PtSSe in P2_1/m, neutral selenium monovacancy, 24-atom supercell, referenced to the pure elements by PET-OMAD-S (machine-learned potential) (remark: doubtful: it includes the strain energy of another functional's geometry) -> formation energy 2.11 eV